crystal; symmetry; system; theory; result; measured
zinc-blende AlP; F-43m; -; DFT-PBEsol; "average lattice thermal conductivity at 300 K 84.24 W m⁻¹ K⁻¹; direction-averaged lattice contribution to the thermal conductivity at 300 K with every element isotopically pure 84.24 W m⁻¹ K⁻¹"; thermal conductivity 0.9 W/(cm K) (zincblende)
zinc-blende ZnSe; F-43m; +2% uniaxial strain along [001]; PET-OMat-S (machine-learned potential); "average lattice thermal conductivity at 300 K 14.85 W m⁻¹ K⁻¹; κ_ph(300 K) perpendicular to the c axis 14.52 W m⁻¹ K⁻¹; κ_L,c(300 K) 15.51 W m⁻¹ K⁻¹; direction-averaged lattice contribution to the thermal conductivity at 300 K with every element isotopically pure 15.65 W m⁻¹ K⁻¹"; "unstrained ZnSe (F-43m): thermal conductivity 18 W/(m K) (polycrystal, CVD), thermal conductivity 0.19 W/(cm K) (300 K, lattice part); unstrained ZnSe (cubic, F-43m): thermal conductivity 18 W/(m K) (single crystal)"